compound & case & theory & remark & result \\
\hline
interstitial phosphorus just below the scandium-terminated (010) surface of ScSi & axes c < a < b, 1.7 P atoms/nm², most stable site 2.15 to 4.3 Å deep & rev-vdW-DF2 & this method missed its lab check on pure metals & reaction energy ΔE for PH3(g) → absorbed P + 3/2 H2(g) (ΔE < 0 exothermic) 0.94 eV; energy relative to the adsorbed state P* 2.90 eV \\
C absorbed interstitially below the stepped Rh(211) surface & 1.4 C atoms/nm², most stable site 2.15 to 4.3 Å deep & rev-vdW-DF2 & this method missed its lab check on pure metals & absorption energy (μ_C = E(CH4) − 2 E(H2), gas-phase references, exothermic negative) 2.03 eV; energy relative to the adsorbed state C* 1.13 eV \\
interstitial sulfur just below the silicon-terminated (011) surface of PtSi & axes b < a < c, 1.3 S atoms/nm², most stable site up to 2.37 Å deep & rev-vdW-DF2 & this method missed its lab check on pure metals; a host atom moved far off its site; metastable, as a structure with a displaced host atom lies lower & energy change on absorbing S from H2S(g) and releasing H2(g) (negative if energetically favourable) 2.86 eV; energy relative to the adsorbed state S* 3.84 eV \\
B at a subsurface interstitial site of Mo(111) & 1.9 B atoms/nm², most stable site up to 2.15 Å deep & rev-vdW-DF2 & this method missed its lab check on pure metals; a host atom moved far off its site & reaction energy ΔE for BH3(g) → absorbed B + 3/2 H2(g) (ΔE < 0 exothermic) -0.31 eV; energy relative to the adsorbed state B* 0.83 eV \\
subsurface interstitial P under the ferromagnetic Ni(100) surface & 1.8 P atoms/nm², most stable site 2.15 to 4.3 Å deep & rev-vdW-DF2 & this method missed its lab check on pure metals & reaction energy ΔE for PH3(g) → absorbed P + 3/2 H2(g) (ΔE < 0 exothermic) 0.97 eV; energy relative to the adsorbed state P* 3.45 eV \\
interstitial phosphorus just below the silicon-terminated (021) surface of ZrSi2 & axes c < a < b, 1.6 P atoms/nm², most stable site up to 2.58 Å deep & BEEF-vdW on rescaled rev-vdW-DF2 geometries & the same calculation in rev-vdW-DF2 missed its lab check on pure metals; a whole plane shifted sideways, so it may depend on the slab's size; metastable, as a structure with a displaced host atom lies over 1 eV lower & reaction energy ΔE for PH3(g) → absorbed P + 3/2 H2(g) (ΔE < 0 exothermic) 2.28 eV; energy relative to the adsorbed state P* 3.68 eV \\
H at a subsurface interstitial site of Ti(0001) & 1.9 H atoms/nm², most stable site up to 2.15 Å deep & RPBE on rescaled rev-vdW-DF2 geometries & the same calculation in rev-vdW-DF2 missed its lab check on pure metals; magnetic, but relaxed without spin & energy change per hydrogen atom absorbed from H2 gas (negative if energy is released) -0.30 eV; energy relative to the adsorbed state H* 0.66 eV \\
N absorbed interstitially below the stepped Ru(10-15) surface & 1.0 N atoms/nm², most stable site 2.15 to 4.3 Å deep & r2SCAN+rVV10 on rescaled rev-vdW-DF2 geometries & the same calculation in rev-vdW-DF2 missed its lab check on pure metals & reaction energy ΔE for NH3(g) → absorbed N + 3/2 H2(g) (ΔE < 0 exothermic) 2.69 eV; energy relative to the adsorbed state N* 3.18 eV \\
S at a subsurface interstitial site of Pd(111) & 1.7 S atoms/nm², most stable site 2.15 to 4.3 Å deep & r2SCAN+rVV10 on rescaled rev-vdW-DF2 geometries & the same calculation in rev-vdW-DF2 missed its lab check on pure metals & energy change on absorbing S from H2S(g) and releasing H2(g) (negative if energetically favourable) 0.18 eV; energy relative to the adsorbed state S* 2.18 eV \\
P at a subsurface interstitial site of Nb(110) & 1.6 P atoms/nm², most stable site 2.15 to 4.3 Å deep & BEEF-vdW on rescaled rev-vdW-DF2 geometries & the same calculation in rev-vdW-DF2 missed its lab check on pure metals & reaction energy ΔE for PH3(g) → absorbed P + 3/2 H2(g) (ΔE < 0 exothermic) -0.11 eV; energy relative to the adsorbed state P* 2.06 eV \\
subsurface interstitial H under the stepped Ir(211) surface & 1.4 H atoms/nm², most stable site 2.15 to 4.3 Å deep & rev-vdW-DF2 & - & energy change per hydrogen atom absorbed from H2 gas (negative if energy is released) 1.04 eV \\
subsurface interstitial P under the Si/Ti-terminated TiSi(210) surface & axes b < c < a, 1.0 P atoms/nm², most stable site up to 2.15 Å deep & rev-vdW-DF2 & this method missed its lab check on pure metals; metastable, as a structure with a displaced host atom lies over 1 eV lower & reaction energy ΔE for PH3(g) → absorbed P + 3/2 H2(g) (ΔE < 0 exothermic) 1.60 eV; energy relative to the adsorbed state P* 2.70 eV \\
subsurface interstitial H under the TiN(100) surface & 1.4 H atoms/nm², most stable site 2.15 to 4.3 Å deep & BEEF-vdW on rescaled rev-vdW-DF2 geometries & the same calculation in rev-vdW-DF2 missed its lab check on pure metals & energy change per hydrogen atom absorbed from H2 gas (negative if energy is released) 2.48 eV \\
S at a subsurface interstitial site of the Al/Co-terminated CoAl(110) surface & 1.5 S atoms/nm², most stable site 2.15 to 4.3 Å deep & RPBE on rescaled rev-vdW-DF2 geometries & the same calculation in rev-vdW-DF2 missed its lab check on pure metals; magnetic, but relaxed without spin; metastable, as a structure with a displaced host atom lies lower & energy change on absorbing S from H2S(g) and releasing H2(g) (negative if energetically favourable) 4.76 eV; energy relative to the adsorbed state S* 6.38 eV \\
N at a subsurface interstitial site of the Si/Ti-terminated Ti5Si3(0001) surface & 2.1 N atoms/nm², most stable site up to 2.15 Å deep & r2SCAN+rVV10 on rescaled rev-vdW-DF2 geometries & the same calculation in rev-vdW-DF2 missed its lab check on pure metals; the slab may have a lower magnetic state & reaction energy ΔE for NH3(g) → absorbed N + 3/2 H2(g) (ΔE < 0 exothermic) -3.48 eV; energy relative to the adsorbed state N* -1.79 eV \\
C in a subsurface interstitial site below the Al-terminated (110) face of TiAl in the γ phase & indices of the four-atom cell, 1.5 C atoms/nm², most stable site up to 2.15 Å deep & BEEF-vdW on rescaled rev-vdW-DF2 geometries & the same calculation in rev-vdW-DF2 missed its lab check on pure metals & absorption energy (μ_C = E(CH4) − 2 E(H2), gas-phase references, exothermic negative) 0.54 eV; energy relative to the adsorbed state C* -0.80 eV \\
interstitial Si beneath the N-terminated (10-11) surface of ε-TaN & 1.2 Si atoms/nm², most stable site 2.15 to 4.3 Å deep & RPBE on rescaled rev-vdW-DF2 geometries & the same calculation in rev-vdW-DF2 missed its lab check on pure metals; a host atom moved far off its site; metastable, as a structure with a displaced host atom lies over 1 eV lower & absorption energy (Si taken from solid Si, negative if exothermic) 7.42 eV; energy relative to the adsorbed state Si* 7.70 eV \\